DFT results

| compound | space group | case | lab value | theory | result |
|---|---|---|---|---|---|
| Cu1 H2 Na1 | I-42d | - | - | r2SCAN meta-GGA | ρ 3.47 g/cm^3; energy relative to the most stable decomposition products 38 meV atom⁻¹; cohesion energy 2.54 eV atom⁻¹ |
| orthorhombic SnCl2 | Pnma | - | density 3.9 g/cm³ (orthorhombic), cohesive energy 870.6 kJ/mol (atomisation enthalpy at 298 K) | r2SCAN meta-GGA | ρ 3.77 g/cm^3; energy relative to the most stable decomposition products -206 meV atom⁻¹; cohesion energy 3.09 eV atom⁻¹ |
| Sn2 Te1 | P-3m1 | nonmagnetic calculation | - | r2SCAN meta-GGA | ρ 6.73 g/cm^3; cohesion energy 2.92 eV atom⁻¹; Fermi-level density of states 0.517 per eV per atom |
| Al1 F6 Li1 Na2 | R3 | - | - | r²SCAN+rVV10 | ρ 2.93 g/cm^3; energy relative to the most stable decomposition products 33 meV atom⁻¹; cohesion energy 4.73 eV atom⁻¹ |